With DFT-r2SCAN, we obtain for wurtzite ZnO with Be on 8.33% of the cation sites ((0001) film at +3% biaxial strain, one quasi-random Zn44Be4O48 cell, single domain) (remark: the same calculation in r2SCAN+rVV10 missed its lab check) an out-of-plane d33,f of a substrate-clamped film of 9.91 pm/V.